Calculations on an O vacancy near the interface of monoclinic-phase HfO<sub>2</sub>(001) on an amorphous SiO<sub>2</sub> layer (2.0 Å from interface 1 on the amorphous SiO<sub>2</sub> side) with HISS (remark: one site in one model; a metastable level in HSE06; the same calculation in HSE06 missed its lab check) yield a transition level above valence band of monoclinic HfO2 (+2/+1) of 4.94 eV.